DFT results

With r²SCAN, we obtain for SrCuGa<sub>6</sub> (P4/mmm, tetragonal) an enthalpy of formation of -0.34 eV/atom.